First-principles data

When rhombohedral Rh4S3Sb4Se (#146) (-1.5% equibiaxial strain in (0001)) is calculated with HSE06 hybrid DFT, the atomic volume is 18.2 Å³ per atom.